{"compound": "Bi2Hf6Sn", "space_group": "P-6", "method": "HSE06", "remark": "doubtful: it includes the strain energy of another functional's geometry", "energy measured from that of the P-62m ordering with an unlike-pair fraction of 50% [meV atom⁻¹]": 34.23}
{"compound": "GeRu3Si2Zr3", "space_group": "P-6", "method": "HSE06", "remark": "doubtful: it includes the strain energy of another functional's geometry", "energy measured from that of the P-62m ordering with an unlike-pair fraction of 50% [meV atom⁻¹]": -55.96}